DFT results

According to r2SCAN meta-GGA, CsBi(SeO4)2 [R-3] has an electron density of states mass of 0.71 m_e, an effective density of conduction states at 300 K of 1.5e+19 per cm³, a distance to the next conduction band of 1.22 eV, a hole mass of 8.1 m_e, a hole density of states mass of 14 m_e and an effective density of valence states at 300 K of 1.4e+21 per cm³.
According to r2SCAN+U, CoFeP₂O₈ [P2₁/m, no. 11] has an electron density of states mass of 10 m_e, an effective density of conduction states at 300 K of 8e+20 per cm³, a distance to the next conduction band of its spin of 0.00 eV, a hole mass of 7.4 m_e, a hole density of states mass of 6.0 m_e and an effective density of valence states at 300 K of 3.7e+20 per cm³.